[DFT (LDA)] tetragonal V5Sb4 (I4/m, tetragonal), niobium dopant on a vanadium site (Nb_V) (12-fold site), 1/15 substitution: DOS within ~0.4 eV of E_F = 0.766 states/eV per atom
[PET-OMat-S (machine-learned potential)] In5GaP2As4 (P3m1), neutral As vacancy (site 2 of 4), 48-atom cell, from the pure elements: E_f = 2.16 eV
[optB88-vdW] tetragonal VNi2Si3 (P-4m2, tetragonal), titanium dopant on a vanadium site (Ti_V), 1/4 substitution: DOS within ~0.4 eV of E_F = 0.561 states/eV per atom
[DFT-PBEsol] Y5Sc4In4 (I4/m): formation enthalpy = -0.37 eV atom⁻¹
[DFT-HSE06] Ti4AlSiC2 (P-6m2), Ta substituting for Ti (site 1 of 2), 1 in 16: energy of substitution = 0.29 eV
[DFT-PBEsol] Fe6CoPtNi4 (Cm), neutral Ni-on-Fe antisite (site 2 of 6), 36-atom cell, from the pure elements: E_f = -0.04 eV
[DFT-PBEsol] stannite Cu2HgGeTe4 (remark: without LO-TO splitting): ω_max(Γ) = 220 cm⁻¹
[WC] cubic AgAt (F-43m, cubic), (110) surface, 11.7-Å-thick slab (remark: doubtful: the cells may differ in a second way, such as a distortion that only some of them made, so their differences needn't come from the stated change): E_vac − E_CBM = 4.63 eV
[DFT (LDA)] reidite (ZrSiO4) (I41/a, tetragonal), carbon dopant on an oxygen site (CO), 1/16 substitution: total magnetic moment per cell = 2 μ_B, largest local spin magnetic moment μ_spin = 0.714 μ_B
[DFT-HSE06] cubic La2RuPd (Fm-3m, cubic): calculated band gap E_g = 0.00 eV
[HSEsol] Y2CI2 (R-3m), sheet, 2 layers: ionization potential (IP) = 5.64 eV
[DFT-HSE06] IrLaNSi (P4/nmm), bismuth-on-iridium substitution, 1 in 8: DOS within ~0.4 eV of E_F = 0.264 states/eV per atom
[DFT-PBEsol] rhombohedral HgGe2S2 (R-3m, rhombohedral), (11-20) surface, 7.1-Å-thick slab: work function = 4.37 eV
[DFT-PBEsol] Mg5In6Al (Immm), neutral In vacancy (next to 1 Al, 4 In and 7 Mg), 36-atom cell: DOS within ~0.4 eV of E_F = 0.411 states/eV per atom
[DFT-HSE06] tetragonal Ga3NP2 (I-4m2, tetragonal), neutral gallium interstitial (Ga_i), supercell size: 30 atoms, reference: pure elements (remark: doubtful: it includes the strain energy of another functional's geometry): E_f = 1.67 eV
[DFT-r2SCAN] NiCo3B2 (Fmm2): calculated band gap E_g = 0.00 eV
[HSE06+D3] orthorhombic Sc2S2BrI (Pmm2, orthorhombic), ultrathin sheet, 1-layer slab (remark: doubtful): electron band mass = 0.87 m₀
[vdW-DF2] TiTaSn, film with its surfaces parallel to the (001) planes, thickness ≈ 7 Å: work function = 4.27 eV
[DFT-PBEsol] tetragonal La2Pd3RuGe4 (P-4m2, tetragonal), neutral lanthanum vacancy (VLa), simulation box of 30 atoms: DOS within ~0.4 eV of E_F = 0.487 states/eV per atom
[MACE-MPA-0+D3(BJ) (machine-learned potential)] K2NiF4-type Ba2ZrO4, germanium dopant on an oxygen site (GeO) (next to 1 Zr), 1/20 substitution: energy of substitution = 7.12 eV
[PBEsol+DMFT] cubic TiRhCo4 (F-43m, cubic), neutral antisite rhodium on the titanium sublattice (RhTi), simulation box of 24 atoms: largest screened d-shell local moment in the paramagnetic phase = 0.664 μ_B, largest instantaneous d-shell moment m_inst = 1.599 μ_B
[r2SCAN+SOC] trigonal NaLiZnTe2 (P3m1, trigonal): directional harmonic mean hole mass ⟨1/m_h*⟩⁻¹ = 0.374 m₀
[BEEF-vdW] tetragonal Sc4Rh3Cu (P4/mmm, tetragonal), (110) surface, 11.2-Å-thick slab (remark: doubtful: it includes the strain energy of another functional's geometry): γ_surf = 1.50 J m-2
[DFT-PBEsol] ZrPd5Zn4 (P4/mmm), (101) surface, 11.8 Å film (remark: doubtful): DOS within ~0.2 eV of E_F = 0.460 states/eV per atom
[vdW-DF-C09] tetragonal BaTa4O6 (P4/mmm, tetragonal): DOS within ~0.4 eV of E_F = 0.210 states/eV per atom
[SG4] orthorhombic ordered Sr2Al1.5Ga1.5 (Amm2, orthorhombic): DOS within ~0.4 eV of E_F = 0.646 states/eV per atom
[HISS] tetragonal HfCoSi (P4/nmm, tetragonal), (100) surface, 5.5-Å-thick slab (remark: doubtful: it includes the strain energy of another functional's geometry): γ_surf = 2.93 J m-2
[DFT-PBEsol] tetragonal Ir2Ni (I4/mmm, tetragonal), (001) surface, 16.2-Å-thick slab: work function = 5.74 eV
[HSEsol] monoclinic Sr6GeN2 (C2/m, monoclinic): DOS within ~0.2 eV of E_F = 0.422 states/eV per atom
[DFT (LDA)] ThNiSi (I41md), (110) surface, 7.1 Å film: work function = 3.82 eV
[DFT (LDA)] SrS3 (P-421m): directional harmonic mean hole mass ⟨1/m_h*⟩⁻¹ = 1.023 m₀
[DFT-PBEsol] SiS2, film with its surfaces parallel to the (010) planes, ca. 12 Å thick, outermost sulfur exchanged for oxygen: calculated band gap E_g = 3.00 eV